Calculated properties

compound  symmetry  case  theory  result
HfCuGaAl  Pmmm  Au substituting for Ga, 1 in 8  DFT (r2SCAN)  cell length a 3.937 Å; unit-cell edge length b 3.971 Å; lattice parameter c 4.045 Å; ⟨dNN⟩ (dopant site, 12-fold coordination) 2.822 Å; change in cell volume per atom 0.764 %
MnPt₁₄Pd  P4/mmm, #123  neutral platinum-site vacancy (VPt) (site 3 of 5), periodic cell with 32 atoms  HISS  electronic density of states near the Fermi level (within about 0.4 eV) 0.479 states/eV per atom; degree of spin polarisation around EF -47.09 %; net magnetic moment of the simulation cell (spin only) 25.31 Bohr magnetons; largest atomic spin magnetic moment 4.437 Bohr magnetons